Compound; Symmetry; Case; Theory; Remark; Result
SrBiO2Br; P21/m; -; HSE; -; ΔHf -1.99 eV/atom
SrAl; R-3m; (11-20)-oriented surface, 8.9 Å thick; r²SCAN; -; "mean distance to the closest neighbouring atom 2.980 angstrom; extent of the slab's atomic coordinates along the surface normal 6.891 angstrom; minimum atomic pair distance r_min 2.552 angstrom"
RbUCuS3; Cmcm; Se_{S} (5-fold site), substituted fraction x = 1/18; LDA; doubtful: it includes the strain energy of another functional's geometry; substitution energy E_sub 0.54 eV
TaTiW2Mo2; I4/mmm; -; MACE-MPA-0 (machine-learned potential); -; "transverse wave speed cT in a polycrystalline solid 2.666 km/s; θD from the mean sound velocity 351.6 K"